Calculated properties

Calculations on the reaction O-SiH(NMe2)(OH)* + H2O → O-SiH(OH)2* + HNMe2 (co-reactant's ligand exchange; following O-H* + SiH(NMe2)3 → O-SiH(NMe2)2* + HNMe2 and then O-SiH(NMe2)2* + H2O → O-SiH(NMe2)(OH)* + HNMe2; the grafted Si is bonded to one O of the surface) on α-cristobalite SiO$_2$(101) surface with 4.9 single silanol groups/nm² (cell area 1.63 nm²) with r2SCAN+rVV10 (remark: so low a frequency is only rough) yield a lower limit on ν$_i$ of the TS imaginary mode of 165 cm^-1.
Calculations on an ordered monolayer of the amine C18H39N (R-NH2 → RNH2*, R = octadecyl) on bare RuO2(110) (3.4 molecules per nm², 2 per cell) with r2SCAN+rVV10 on rev-vdW-DF2 geometries (remark: not checked against measurements; r2SCAN+rVV10's magnetism here may be an artefact; without spin, though the layer may be magnetic) yield an average reaction energy per adsorbate (uncoated surface and gas as reference, negative = favourable) of -3.51 eV.
With rev-vdW-DF2//r2SCAN+rVV10, we obtain for the reaction Y(dmae)2* + Hdmae(g) → Y(dmae)3* + H* (on O) (dmae = 2-dimethylaminoethoxide) at a top Y atom (originally bonded to 5 O) on clean (111) surface of bixbyite Y$_2$O$_3$ (1.94 nm² supercell) (remark: not checked against measurements; a state may be metastable) a reaction energy for uptake of the ligand of -1.69 eV.
Calculations on a Si–N defect pair ($\mathrm{Si_{Al}}$–$\mathrm{N_{O}}$) in α-alumina (ground-state structure at each charge state q) with DD-r2SCAN (remark: the supercell may bias an open shell's anisotropy; not checked against measurements) yield a lowest principal value of the elastic dipole tensor for q = +1, E$_F$ = E$_{VBM}$ (positive = expansive) of -5.3 eV, a median eigenvalue of P$_{ij}$ for q = +1 and E$_F$ = E$_v$ (positive = lattice expansion) of -2.3 eV and a maximum principal elastic dipole, charge +1, E$_F$ − E$_{VBM}$ = 0 (positive for expansion) of 5.4 eV.
With PBEsol ΔSCF on r2SCAN+rVV10 geometries, we obtain for a surface Pd atom (bonded to H and 9 Pd; level with the adsorbate-free surface's top heavy atom; one of 6 alike) beside reacted SiH3(NiPr2) (split into C6H14NSi (on Pd) and 3 × H (on Pd)) on bare Pd(111) (coverage 0.95 per nm²) (remark: its lab check passed, but had no case like this; other products may be lower) an E$_B$(Pd 3d5/2) (E$_F$ = 0, calibrated to one experimental line) of 335.07 eV and a Pd 3d5/2 relative binding energy (substrate line set to zero) of -0.02 eV.
With DFT (PBEsol), we obtain for the band of the C-H stretch of CH3 bonded to N (the higher in wavenumber of 2 such; one mode per cell) at the reacting site after the step SiMe3(NMe2) → SiMe3* + NMe2* on β-Si$_3$N$_4$(0001) with no adsorbed species (1.5 nm² surface cell) (remark: such values missed their lab check in r2SCAN+rVV10; the product may have lower forms) a harmonic wavenumber of 2957 cm^-1.
Calculations on a freestanding (100)-oriented nonpolar Pbcn ZrO$_2$ thin film with a thickness of 6 cation layers (planes indexed using lattice constants 5.0, 5.6, 5.2 Å, after adsorption of 1 HF on each face of the 29 Å² cell) with r2SCAN+rVV10 (remark: not checked against measurements; the Pbcn crystal isn't quite a minimum; sensitive to the arrangement of H) yield an unsigned vacuum potential jump ΔV$_{vac}$ between opposite faces of 0.00 eV.
Calculations on an ordered monolayer of the alcohol C8H18O (R-OH → RO* + ½ H2, R = octyl) on bare Rh(111) (4.6 molecules per nm², 2 per cell) with r2SCAN+rVV10 on rev-vdW-DF2 geometries (remark: not checked against measurements) yield an average reaction energy per adsorbate (uncoated surface and gas as reference, negative = favourable) of -1.03 eV and a surface work function prior to functionalisation of 5.25 eV.
With optB88-vdW//rev-vdW-DF2, we obtain for *RuF₅ → *RuF₄ + *F on Ru(0001) predosed with silicon to 11.8 atoms nm⁻² (simulation cell of 1.02 nm² in the surface plane) (remark: the same calculation in rev-vdW-DF2 missed its lab check on clean surfaces' barriers; the layer has a lower arrangement that the search missed; an earlier saddle may be higher; a reactant or product has no intact minimum; further bonds break past the saddle; it binds differently on the clean surface) a difference in gas-referenced transition-state energy between the covered and clean surfaces (covered − clean) of -0.48 eV.
Calculations on the band of the N-C stretch of CH3 bonded to N (mixed with the N-C stretch of CH2 bonded to C and N; rock of CH3 bonded to N; the higher in wavenumber of 2 such; one mode per cell) at the reacting site after the step Hf(NEtMe)4 → Hf(NEtMe)3* + NEtMe* on adsorbate-free Si(100) with tilted dimers in a p(2×2) arrangement (1.2 nm² surface cell) with r2SCAN+rVV10 (remark: not checked against measurements; the product may have lower forms) yield a surface-normal component of the infrared intensity per cell of 1.2 km/mol.
Calculations on interstitial O near the interfaces of the HfO$_2$/SiO$_2$ stack on Si(001) (depth 0.6 Å in Si at interface 1 (top (001) Si face against SiO$_2$), bonded to 2 Si in charge state 0 and to 2 Si in charge state -2) with HISS (remark: one site in one model; one charge is only metastable; its rebonding leaves an atom further out short of a bond; not converged with the cell's size; its depth differs with its charge; the same calculation in HSE06 missed its lab check) yield a Fermi energy relative to the Si VBM at which charge states -1 and -2 are equally stable of 1.57 eV.
Calculations on the bond-breaking step that turns adsorbed CH$_3$N into adsorbed CH$_3$ plus nitrogen adatom on Al/Ru-terminated RuAl(110) with harmonic transition-state theory on optB88-vdW//rev-vdW-DF2 (remark: the same calculation in rev-vdW-DF2 missed its lab check on barriers) yield a log10 k$_{fwd}$ (s⁻¹) at 200 °C of -2.4, a log10 k$_{fwd}$ (s⁻¹) at 300 °C of 0.3, a log10 k$_{fwd}$ (s⁻¹) at 400 °C of 2.2 and a log10 of the reverse rate constant in s⁻¹ at 300 °C, per site at unit coverages of 0.8.
Calculations on MoCl$_5$(ads) on Al-precovered Mo(321) with an Al areal density of 5.4 × 10^14 cm⁻² (supercell area of 1.11 nm²) with r2SCAN+rVV10//rev-vdW-DF2 (remark: the same calculation in rev-vdW-DF2 missed its lab check on clean surfaces; it may split as it lands; an adsorbed state may be short-lived; the clean surface was searched harder than the layer) yield an adsorption energy difference from the bare surface (positive if weaker) of 2.49 eV.
With B3LYP-D4/C-PCM, we obtain for the first intermediate in the aqueous cleavage of the Si-Si bond of SiH-Si at a corner of a ten-atom cage cut from silicon and capped with H, as on a (111) face (a cluster model of silicon) by water (helped by H3PO4) (3 further explicit waters, etchant at 1 mol/L, associative path; at this point: adduct) a Si–Si distance to the leaving group of 2.888 angstrom, a new Si–O bond length of 1.731 angstrom and a bond angle between the newly attached and departing groups of 82 deg.
With r2SCAN+rVV10, we obtain for the band of the O-H stretch of hydrogen-bonded OH bonded to two Hf (the higher in wavenumber of 2 such; one mode per cell) at the reacting site after the step O-H* + SiCl4 → O-SiCl3* + HCl on hydroxyl-terminated monoclinic HfO$_2$(-111) with 2.3 terminal and 2.3 bridged OH per nm² (1.3 nm² surface cell) (remark: such values missed their lab check in r2SCAN+rVV10; the product may have lower forms) a harmonic wavenumber of 3433 cm^-1 and a harmonic vibrational frequency upon H-to-D isotopic substitution of 2501 cm^-1.
Calculations on Na hopping between interstitial positions in niobium carbide (Fm-3m) with PBEsol on r2SCAN geometries (remark: not checked against measurements; the ideal crystal is unstable in this method; sensitive to the numerical settings) yield a 3D migration barrier of 1.90 eV, a transition-state solution energy of Na, highest saddle, vs. elemental bulk Na of 11.01 eV and a diffusion barrier between interstitial sites, excluding paths that rest on a host atom's site of 0.82 eV.
With HSE06 hybrid DFT, we obtain for oxygen vacancy with incorporated hydrogen near the interface between amorphous HfO$_2$ and the amorphous Al$_2$O$_3$ beneath it (0.9 Å deep in a-Al$_2$O$_3$, measured from interface 1) (remark: one site in one model; a metastable level; the passivant doesn't stay bonded at the defect; a nearby site is lower; a lower state of another sort isn't counted; includes a wider rearrangement of the stack; its depth differs with its charge; this method missed its lab check) a defect level (+3/+2) above E$_V$ of a-HfO$_2$ of 4.02 eV.
With LAK ΔSCF on r2SCAN geometries, we obtain for a Ga atom (neighbours O at 1.83, 1.84 and 1.88 Å; H at 1.62 Å; nearest metal Ga at 3.02 Å; 1.62 Å from the defect) at an O vacancy holding one H (charge +1; as H on metal; the missing O was bonded to 1 In and 2 Ga; nearest metals Ga at 1.8 Å, In at 1.9 Å, Ga at 2.8 Å, Ga at 3.3 Å and Ga at 3.4 Å) in amorphous mixed oxide of indium, gallium and zinc in the atomic proportions 2:3:1 (remark: not checked against measurements; a learned potential made the glass; without the cell's charged background, about 0.2 eV higher per unit of positive charge) a gallium 2p core-level binding energy minus its mean value in the film without defects of 0.36 eV.
With LAK on r2SCAN geometries, we obtain for an In atom (bonded to 5 O; 3.65 Å from the defect) at an O vacancy with one H 2.1 Å away (charge -1; as H on metal; the missing O was bonded to 3 In; the metals nearest to the vacant site are In at 1.6 Å, In at 1.8 Å, In at 2.1 Å, In at 3.6 Å and In at 3.8 Å) in In$_2$O$_3$ in the amorphous state (remark: such values missed their lab check, which had only other elements; a learned potential made the glass; it may ionize in a larger cell; metals trap two of the electrons, and in HSE06 such forms are almost never as stable as charge +1) a quadrupole coupling constant C_Q of ¹¹⁵In of 224 MHz.
With HISS, we obtain for an O vacancy near the interface of SiO2 on the polar faces of 4H-SiC (model 3) (4.4 Å into the amorphous SiO2 from interface 2, the C face, (000-1), of 4H-SiC against SiO2, at a site bonded to 2 Si, Fermi level at the VBM of 4H-SiC, against O2 molecules) (remark: one site in one model; not checked against measurements) a formation energy, charge state +2 of 6.02 eV, a formation energy, charge state +1 of 6.87 eV and a formation energy, charge state 0 of 5.67 eV.
With TASK, we obtain for a single oxygen vacancy near the interface between (100)-oriented orthorhombic HfO$_2$ and the amorphous SiO$_2$ beneath it (layer: amorphous SiO$_2$, distance from interface 2: 3.3 Å, bonded atoms: 2 Si) (remark: one site in one model; the same calculation in HSE06 missed its lab check) a thermodynamic transition level (+2/0) with respect to the valence band maximum of orthorhombic HfO$_2$ of 0.90 eV.
Calculations on As_Ga point defect in suspended monolayer GaS with HSE06 hybrid DFT (remark: such sites, shapes and spins missed their lab check) yield a net spin magnetic moment (q = -2) of 0.0 Bohr magnetons, a nearest-neighbour As–S distance in charge state -2 of 2.31 angstrom and a Bader charge on As (q = -2) of -0.20 e.
Calculations on the reaction of HF with Si(OH)F$_2$–OSiH$_3$ (model compound for SiO$_2$) that cleaves the Si–O linkage in aqueous solution (extra explicit waters: 2, etchant: 1 M, mechanism: associative) with ωB97M-V/C-PCM//B3LYP-D4 (remark: this method missed its lab check; the change with temperature is unreliable) yield a log10 of the pseudo-first-order Eyring rate constant per bond in s⁻¹ at 80 °C and 1 mol/L etchant of 4.3.
With HSE06 on r2SCAN+rVV10 geometries, we obtain for sphalerite-structure GaN:(Zn,Ge) with 8.33 at.% Zn and 8.33 at.% Ge relative to all cations (fully relaxed Ga$_{40}$Zn$_4$Ge$_4$N$_{48}$ supercell, one special quasi-random structure) (remark: this method missed its lab check) a computed electronic band gap (counting any defect levels) of 2.45 eV.
With HSE06 on r2SCAN geometries, we obtain for a Zn atom (bonded to 4 O; 3.21 Å from the defect) at an O vacancy (charge 0; the missing O was bonded to 4 Zn; nearest metals Zn at 1.7 Å, Zn at 1.8 Å, Zn at 1.9 Å, Zn at 2.1 Å and Zn at 3.2 Å) in amorphous In-Zn oxide (In:Zn = 1:5) (remark: such values missed their lab check; a learned potential made the glass; it may ionize in a larger cell) a nuclear quadrupole coupling constant C_Q of ⁶⁷Zn of -14.1 MHz.
Calculations on regular Si-Si bond + H, near the SiO$_2$/Si$_{0.75}$Ge$_{0.25}$(001) interface (Si$_{0.75}$Ge$_{0.25}$ strained to Si) (1.5 Å deep in Si$_{0.75}$Ge$_{0.25}$, measured from interface 1) with HSE06 hybrid DFT (remark: one site in one model; the passivant doesn't stay bonded at the defect; the defect moves or rebonds away from this site; not checked against measurements) yield a H binding energy (positive if bound) relative to interstitial H 8.3 Å into Si$_{0.75}$Ge$_{0.25}$, Fermi level at the Si$_{0.75}$Ge$_{0.25}$ VBM of 0.87 eV, a binding energy (bound if positive) versus interstitial H at a depth of 8.3 Å in Si$_{0.75}$Ge$_{0.25}$, Fermi energy at mid-gap of Si$_{0.75}$Ge$_{0.25}$ of 1.28 eV and an energy to release H into an interstitial site 8.3 Å into Si$_{0.75}$Ge$_{0.25}$, Fermi level at the Si$_{0.75}$Ge$_{0.25}$ conduction-band minimum of 0.96 eV.
With transition-state theory with Eckart tunneling on ωB97M-V//ωB97X-D3(BJ), we obtain for the gas-phase reaction Ru(C2H5)Cp(CO)2 + SiF(OH)(OSiH3)2 → Ru(OSiF(OSiH3)2)Cp(CO)2 + C2H6 (second reactant: a molecular model of a silanol beside a fluoride; surface modeled: silica) (remark: not checked against measurements; one step's saddle wasn't found in DFT) a log10 of the reaction efficiency k/k$_{coll}$ at 100 °C in the high-pressure limit of -23.0, a log10 of the reaction efficiency k/k$_{coll}$ at 200 °C in the high-pressure limit of -19.8, a log10 of the reaction efficiency k/k$_{coll}$ at 300 °C in the high-pressure limit of -17.7 and a log10 of the reaction efficiency k/k$_{coll}$ at 400 °C in the high-pressure limit of -16.2.
With HSE06 ΔSCF on r2SCAN+rVV10 geometries, we obtain for a surface Ti atom (bonded to 5 O, and to O of the adsorbate; 2.7 Å below the adsorbate-free surface's top heavy atom; one of 2 alike) beside intact adsorbed RuO4 on chlorinated rutile TiO2(110), with 2.6 terminal Cl and 2.6 bridging Cl per nm² (coverage 0.87 × 10¹⁴ cm⁻²) (remark: its lab check passed, but had no case like this; its calibration, in a metal, may not carry over; less sure, as electrons probably drifted into a level that the hole pulls down; less sure for a transition metal in a compound) a BE(Ti 2p3/2) relative to E$_{vac}$ of the surface prior to adsorption (single-line experimental calibration) of 464.51 eV.
Calculations on a substitutional nitrogen impurity (N_O) in an amorphous oxide of Ga and Zn in the atomic ratio 5:1 (Fermi energy set to the CBM, with respect to ½N$_2$ and ½O$_2$) with DD-PBE0 (remark: a learned potential made the glass; not checked against measurements, and a related check on crystals missed) yield a formation energy spread (1σ) over sites at charge +1 of 0.47 eV and a formation energy spread (1σ) over sites at charge -1 of 0.23 eV.
Calculations on PF$_3$ adsorbed on Ru/Si-terminated CsCl-type RuSi(110) precovered with 6.2 P per nm² (supercell area of 0.97 nm²) with rev-vdW-DF2 yield a net QTAIM charge on the adsorbate of -0.01 e, a change in work function due to adsorption of -0.03 eV and a largest harmonic frequency of the adsorbed species of 829 cm^-1.
With r2SCAN meta-GGA, we obtain for Li and Ti co-doped wurtzite GaN (8.33% and 16.7% of cation sites, respectively) (σ = 0, monodomain, single SQS configuration, Ga$_{36}$Ti$_8$Li$_4$N$_{48}$) (remark: not checked against measurements) an elastic stiffness constant C$_{11}$ of 299 GPa, an elastic stiffness constant C$_{12}$ of 124 GPa, an elastic stiffness constant C$_{13}$ of 100 GPa, an elastic stiffness constant C$_{33}$ of 299 GPa and an elastic stiffness constant C$_{44}$ of 81 GPa.